| crystal | system | functional | remark | result |
|---|---|---|---|---|
| bare TiN(100) | reaction SiMe(NMe2)3 → C7H20N3Si* + H* (by C-H scission, with the H going to the surface's N; SiMe(NMe2)3 = tris(dimethylamino)(methyl)silane), 1.16 nm² cell | r²SCAN+rVV10 | - | H-N distance at the transition state (a bond that the reaction forms) 1.19 Å; C-H distance at the transition state (a bond that the reaction breaks) 1.54 Å; lower bound on the transition state's imaginary frequency 718 cm-1 |
| amorphous SiO2 with 4.1 OH/nm² | reaction O-H* + SiMe2(nBu)(NMe2) → O-SiMe2(nBu)* + HNMe2 (SiMe2(nBu)(NMe2) = butyl(dimethylamino)dimethylsilane), lateral cell area: 1.45 nm² | r²SCAN+rVV10 | one patch of a glass that a learned potential made; the slab has a lower form | H-N distance at the transition state (a bond that the reaction forms) 1.02 Å; Si-O distance at the transition state (a bond that the reaction forms) 1.86 Å; H-O distance at the transition state (a bond that the reaction forms) 0.99 Å; O-H distance at the transition state (a bond that the reaction breaks, shorter of two) 1.63 Å; O-H distance at the transition state (a bond that the reaction breaks, longer of two) 2.69 Å; Si-N distance at the transition state (a bond that the reaction breaks) 2.12 Å |
| hydroxylated monoclinic HfO2(-111), with 2.3 terminal OH and 2.3 bridging OH per nm² | reaction O-Hf(NMe2)3* → O-Hf(NMe2)(NMeCH2)* + HNMe2 (hydrogen transfer between ligands; following O-H* + Hf(NMe2)4 → O-Hf(NMe2)3* + HNMe2; the grafted Hf is bonded to two O of the surface), 1.31 nm² cell | r²SCAN+rVV10 | - | H-N distance at the transition state (a bond that the reaction forms) 1.34 Å; Hf-C distance at the transition state (a bond that the reaction forms) 2.35 Å; C-H distance at the transition state (a bond that the reaction breaks) 1.52 Å; Hf-N distance at the transition state (a bond that the reaction breaks) 2.25 Å; lower bound on the transition state's imaginary frequency 1351 cm-1 |
| β-Si3N4(0001) with NH2 at 6.0 × 10¹⁴ cm⁻² and NH at 6.0 × 10¹⁴ cm⁻² | reaction N-H* + SiH3(NMe2) → N-SiH3* + HNMe2 (first ligand exchange), periodic cell with a 1.50 nm² cross section | r²SCAN+rVV10 | - | H-N distance at the transition state (a bond that the reaction forms) 1.23 Å; Si-N distance at the transition state (a bond that the reaction forms) 2.03 Å; N-H distance at the transition state (a bond that the reaction breaks) 1.35 Å; Si-N distance at the transition state (a bond that the reaction breaks) 1.90 Å; lower bound on the transition state's imaginary frequency 1189 cm-1 |
| H-terminated Si(100)-(2×1) with one H per dimer atom | reaction Si-H* + SiMe3(NHSiMe3) → Si-SiMe3* + SiMe3(NH2) (ligand exchange on a hydrogen-ended surface), periodic cell with a 1.18 nm² cross section | r²SCAN+rVV10 | - | H-N distance at the transition state (a bond that the reaction forms) 1.02 Å; Si-Si distance at the transition state (a bond that the reaction forms) 2.80 Å; Si-H distance at the transition state (a bond that the reaction breaks) 2.60 Å; Si-N distance at the transition state (a bond that the reaction breaks) 2.03 Å |
| hydroxylated m-ZrO2(-111), OH_br density = 4.5 nm⁻² (br = bridging) | reaction O-Zr(NEtMe)3* + H2O → O-Zr(NEtMe)2(OH)* + HNEtMe (co-reactant's ligand exchange; following O-H* + Zr(NEtMe)4 → O-Zr(NEtMe)3* + HNEtMe; the grafted Zr is bonded to two O of the surface), 1.33 nm² slab cell | r²SCAN+rVV10 | - | H-N distance at the transition state (a bond that the reaction forms) 1.45 Å; Zr-O distance at the transition state (a bond that the reaction forms) 2.42 Å; O-H distance at the transition state (a bond that the reaction breaks) 1.12 Å; Zr-N distance at the transition state (a bond that the reaction breaks) 2.27 Å; lower bound on the transition state's imaginary frequency 492 cm-1 |